| compound | system | method | remark | result |
|---|---|---|---|---|
| amorphous Ga-Zn-O with Ga:Zn = 1:1 | Zn atom (bonded to 3 O and 1 H; to 4 O without the defect; 1.73 Å from the defect) at an O vacancy holding one H (charge +1; as H on metal; the missing O was bonded to 2 Ga and 1 Zn; nearest metals Ga at 1.6 Å, Ga at 2.0 Å, Zn at 2.5 Å, Zn at 3.1 Å and Zn at 3.3 Å) | DFT-r2SCAN | such values missed their lab check; a learned potential made the glass | quadrupole coupling C_Q of ⁶⁷Zn -20.4 MHz; field-gradient asymmetry η 0.89 |
| low-density non-crystalline InGaZnO4 (mass density 4.75 g/cm³) | Zn atom (bonded to 4 O; 2.43 Å from the defect) at an O vacancy holding one H (charge -1; as H on metal; the missing O was bonded to 2 In, 1 Ga and 1 Zn; nearest metals In at 1.7 Å, Ga at 2.0 Å, In at 2.4 Å, Zn at 2.7 Å and Zn at 3.4 Å) | DFT-r2SCAN | such values missed their lab check; a learned potential made the glass; it may ionize in a larger cell; metals trap two of the electrons, and in HSE06 such forms are almost never as stable as charge +1 | quadrupole coupling C_Q of ⁶⁷Zn 25.5 MHz; field-gradient asymmetry η 0.70 |
| amorphous In-Zn-O with In:Zn = 1:3 | Zn atom (bonded to 5 O; 3.48 Å from the defect) at an O vacancy with one H 2.5 Å away (charge -1; as H on metal; the missing O was bonded to 1 In and 3 Zn; the metals nearest to the vacant site are Zn at 1.5 Å, Zn at 1.7 Å, In at 2.1 Å, Zn at 2.1 Å and Zn at 3.1 Å) | DFT-r2SCAN | such values missed their lab check; a learned potential made the glass; it may ionize in a larger cell; metals trap two of the electrons, and in HSE06 such forms are almost never as stable as charge +1; the sign means little, as η is near 1 | quadrupole coupling C_Q of ⁶⁷Zn 14.0 MHz; field-gradient asymmetry η 0.99 |
| amorphous In-Zn-O with In:Zn = 1:2 | Zn atom (bonded to 4 O; 3.85 Å from the defect) at an O vacancy (charge 0; the missing O was bonded to 1 In and 3 Zn; nearest metals Zn at 1.6 Å, In at 1.6 Å, Zn at 2.2 Å, Zn at 2.8 Å and In at 3.3 Å) | LAK on r2SCAN geometries | such values missed their lab check; a learned potential made the glass; it may ionize in a larger cell | quadrupole coupling C_Q of ⁶⁷Zn -20.7 MHz |
| amorphous InGaZnO_x (In/Ga/Zn molar ratio 5/1/6) | Zn atom (bonded to 4 O; 3.37 Å from the defect) at an O vacancy with one H 2.6 Å away (charge -1; as H on metal; the missing O was bonded to 2 In and 2 Zn; the metals nearest to the vacant site are In at 1.6 Å, In at 1.9 Å, Zn at 2.6 Å, Zn at 2.7 Å and Zn at 2.9 Å) | DFT-r2SCAN | such values missed their lab check; a learned potential made the glass; it may ionize in a larger cell; metals trap two of the electrons, and in HSE06 such forms are almost never as stable as charge +1 | quadrupole coupling C_Q of ⁶⁷Zn 18.7 MHz; field-gradient asymmetry η 0.84 |
| amorphous InGaZnO_x (In/Ga/Zn molar ratio 1/1/2) | Zn atom (bonded to 4 O; 3.89 Å from the defect) at an O vacancy holding two H (charge 0; as two H on metals; the missing O was bonded to 1 In, 1 Ga and 2 Zn; nearest metals In at 2.1 Å, Zn at 2.1 Å, Zn at 2.1 Å, Ga at 2.5 Å and Zn at 3.4 Å) | HSE06 on r2SCAN geometries | such values missed their lab check; a learned potential made the glass | quadrupole coupling C_Q of ⁶⁷Zn 23.3 MHz |
| amorphous Ga-Zn-O with Ga:Zn = 1:2 | Zn atom (bonded to 4 O and 1 H; to 4 O without the defect; 1.73 Å from the defect) at interstitial H (charge -1; as H on metal; nearest metals Zn at 1.6 Å, Zn at 1.7 Å, Zn at 2.0 Å, Zn at 2.7 Å and Zn at 3.4 Å) | HSE06 on r2SCAN geometries | such values missed their lab check; a learned potential made the glass; usually not the lowest form at this charge | quadrupole coupling C_Q of ⁶⁷Zn -10.5 MHz |
| amorphous InGaZnO_x (In/Ga/Zn molar ratio 2/1/3) | Zn atom (bonded to 4 O; 3.93 Å from the defect) at two interstitial H from a split H2 (charge 0; as one H on metal and a hydroxyl; the metals nearest to either H are Zn at 1.7 Å, Zn at 1.8 Å, Zn at 2.2 Å, In at 2.6 Å and In at 2.8 Å) | DFT-r2SCAN | such values missed their lab check; a learned potential made the glass | quadrupole coupling C_Q of ⁶⁷Zn 23.2 MHz; field-gradient asymmetry η 0.73 |